formula  symmetry  method  result
C26H22N4O2  P-1  r2SCAN+rVV10  average C Bader charge 0.19 e; average H Bader charge 0.13 e; average O Bader charge -1.24 e; average N Bader charge -1.31 e
Rb2CePd3S6  Fmmm  r2SCAN+rVV10  average Rb Bader charge 0.84 e; average Ce Bader charge 1.90 e; average Pd Bader charge 0.28 e; average S Bader charge -0.74 e
CsCrGe2Cl8  P-3  r2SCAN+U+rVV10  average Cs Bader charge 0.89 e; average Cr Bader charge 1.65 e; average Ge Bader charge 1.19 e; average Cl Bader charge -0.62 e
C10H28N32O8  P-1  r2SCAN+rVV10  average C Bader charge 1.42 e; average H Bader charge 0.53 e; average O Bader charge -0.91 e; average N Bader charge -0.68 e